{"compound": "R-3m Sb(0001) on Pbcn MgTe2O5(010)", "method": "r²SCAN+rVV10 with HSE06 band edges", "remark": "this method failed a lab check: a barrier's change between two metals on one substrate", "n-SBH [eV]": 1.39, "p-SBH [eV]": 1.88}
{"compound": "cubic TiCoSb(100) on top of orthorhombic Sr2In2O5(100)", "method": "r²SCAN+rVV10", "d_min (film–substrate) [Å]": 1.79}
{"compound": "crystalline MoOs on an amorphous HfO2 substrate", "method": "r²SCAN with HSE06 band edges", "remark": "a learned potential made the glass; doubtful", "p-SBH [eV]": 3.715}
{"compound": "spinel Ag2MoO4(111) on top of rhombohedral Al4C3(0001)", "method": "r²SCAN+rVV10", "ideal work of separation (W_sep) [J m-2]": 1.40, "d_min (film–substrate) [Å]": 1.92, "interface dipole Δ [eV]": 0.14}